* chalcopyrite CuGaTe2 [I-42d, No. 122], gap: HSE06, wavelength: 420, period: 116, width: 35, height: 172: r²SCAN with the gap of HSE06, with independent particles film's refractive index n at 420 nm 3.25, film's extinction coefficient k at 420 nm 1.37